Computed values

| crystal | symmetry | theory | result |
|---|---|---|---|
| NaMg2RhPd2 | P4/mmm | PBEsol | mean atomic volume 16.0 Å³/atom |
| RbAuTe | Pmma | r²SCAN+rVV10 | hole effective mass in the heaviest direction 0.76 m0; energy separation to the next band at the valence band maximum 0.60 eV; minimum energy separation to the next conduction band for states near the CBM 0.99 eV; smallest energy separation to the next band among states near the valence band maximum 0.31 eV |